| formula | system | theory | distance between the iron and bromine atoms [angstrom] | r(Fe-C) (center to ligand) [angstrom] | θ_Br-Fe-C [°] | θ(C–Fe–C) [°] |
|---|---|---|---|---|---|---|
| gaseous FeBr(CO)2⁻ | triplet, anion of: bromodicarbonyliron | ωB97X-D3(BJ) | 2.391 | 1.805 | 133 | 95 |